Within r2SCAN+rVV10, Ti3AlC(100) [Pm-3m]/TiN(100) [Fm-3m] is found to have a work of separation of 4.43 J/m2, a minimum interfacial distance of 2.07 Å and a work function difference (Ti3AlC minus TiN) of 1.56 eV.
Within r2SCAN+rVV10, Mo(110) [Im-3m]/ZrSiO4(100) [I4_1/amd], lattice match 4 (remark: this method failed a lab check: work of separation) is found to have a work of separation of 1.35 J/m2.
Within r2SCAN+rVV10, Bi2Se3O10(100) [C2/c]/As2Te3(001) [C2/m] is found to have a work of separation of 0.215 J/m2, a minimum interfacial distance of 3.17 Å and an interfacial dipole energy of 0.609 eV.
Within r2SCAN+rVV10, the Ru(0001)/ZnF2(110) interface (remark: this method failed a lab check: a work of adhesion's change between two substrates) is found to have a work of separation of 0.930 J/m2, a metal–substrate work of adhesion Wa (not exceeding 2σ_metal) of 0.926 J/m2 and an equilibrium wetting angle θeq of 136 °.
PbSe(110) [Fm-3m]/ScAlO3(001) [Pnma] was studied in r2SCAN+rVV10, where its work of separation equals 0.631 J/m2, its minimum interfacial distance equals 2.54 Å and its interfacial dipole energy equals -0.329 eV.
GaP(110) [F-43m]/SrHCl(101) [P4/nmm], lattice match 2 was studied in r2SCAN+rVV10, where its work of separation equals 0.604 J/m2, its minimum interfacial distance equals 1.67 Å and its interfacial dipole energy equals 0.777 eV.
Within r2SCAN+rVV10, TaVO5(100) [Pnma]/CaF2(111) [Fm-3m] is found to have a work of separation of 0.219 J/m2, a minimum interfacial distance of 2.09 Å and an interfacial dipole energy of 0.846 eV.
Within r2SCAN+rVV10, Pt(111) [Fm-3m]/Nb5B6(010) [Cmmm], lattice match 2 is found to have a work of separation of 5.56 J/m2, a minimum interfacial distance of 2.52 Å and a work function difference (Pt minus Nb5B6) of 1.80 eV.
Within r2SCAN+rVV10, NbB2(0001) [P6/mmm]/TaN(100) [Fm-3m], lattice match 2 is found to have a work of separation of 3.67 J/m2, a minimum interfacial distance of 2.21 Å and a work function difference (NbB2 minus TaN) of 3.28 eV.
Within r2SCAN+rVV10, the Cd(0001)/SrHfO3(001) interface (remark: this method failed a lab check: a work of adhesion's change between two substrates) is found to have a work of separation of 0.660 J/m2, a metal–substrate work of adhesion Wa (not exceeding 2σ_metal) of 0.660 J/m2 and an equilibrium wetting angle θeq of 64.2 °.
Within r2SCAN+rVV10, ZrAl3(001) [I4/mmm]/Zr5Te4(110) [I4/m] is found to have a work of separation of 1.74 J/m2, a minimum interfacial distance of 2.81 Å and a work function difference (ZrAl3 minus Zr5Te4) of 0.658 eV.
Within r2SCAN+rVV10, InAs(110) [F-43m]/Ta3N5(001) [Cmcm] is found to have a work of separation of 0.829 J/m2, a minimum interfacial distance of 2.27 Å and an interfacial dipole energy of 0.611 eV.
KErS2(10-14) [R-3m]/ZnSe(110) [F-43m] was studied in r2SCAN+rVV10, where its work of separation equals 0.552 J/m2, its minimum interfacial distance equals 2.39 Å and its interfacial dipole energy equals -1.18 eV.
AgGaTe2(101) [I-42d]/BP(110) [F-43m] was studied in r2SCAN+rVV10, where its work of separation equals 0.889 J/m2, its minimum interfacial distance equals 2.16 Å and its interfacial dipole energy equals -0.201 eV.
Mg(0001) [P6_3/mmc]/SrAs(10-10) [P-62m] was studied in r2SCAN+rVV10 (remark: this method failed a lab check: work of separation), where its work of separation equals 1.05 J/m2.
Cu3TaS4(110) [P-43m]/CaF2(110) [Fm-3m] was studied in r2SCAN+rVV10, where its work of separation equals 0.577 J/m2, its minimum interfacial distance equals 1.92 Å and its interfacial dipole energy equals 0.945 eV.
Within r2SCAN+rVV10, Ag(111) [Fm-3m]/Ga2Te5(100) [I4/m], lattice match 3 (remark: this method failed a lab check: work of separation) is found to have a work of separation of 0.900 J/m2.
InBr(111) [Cmcm]/CuGaS2(110) [I-42d] was studied in r2SCAN+rVV10, where its work of separation equals 0.505 J/m2, its minimum interfacial distance equals 2.45 Å and its interfacial dipole energy equals -0.861 eV.
Fm-3m TiN(100) on Fm-3m PrN(100) was studied in r2SCAN+rVV10 (remark: this method failed a lab check: work of separation), where its work of separation equals 1.06 J/m2.
Fd-3m TiW(100) [bcc (100)] on Fm-3m TaN(100) was studied in r2SCAN+rVV10, where its work of separation equals 5.45 J/m2, its minimum interfacial distance equals 2.08 Å and its work function difference (TiW minus TaN) equals 0.898 eV.
Within r2SCAN+rVV10, Cu(100) [Fm-3m]/Nb3Pt(100) [Pm-3n] is found to have a work of separation of 4.08 J/m2, a minimum interfacial distance of 2.53 Å and a work function difference (Cu minus Nb3Pt) of 0.127 eV.
Au(111) [Fm-3m]/HfGe2(021) [Cmcm] was studied in r2SCAN+rVV10, where its work of separation equals 1.86 J/m2, its minimum interfacial distance equals 2.51 Å and its work function difference (Au minus HfGe2) equals 0.573 eV.
Within r2SCAN+rVV10, Sr(10-10) [P6_3/mmc]/BaWO4(112) [I4_1/a], lattice match 3 (remark: this method failed a lab check: work of separation) is found to have a work of separation of 0.747 J/m2.
P-3m1 BaMg2Sb2(0001) on P4/nmm ThOS(001) was studied in r2SCAN+rVV10, where its work of separation equals 0.691 J/m2, its minimum interfacial distance equals 2.50 Å and its interfacial dipole energy equals -0.889 eV.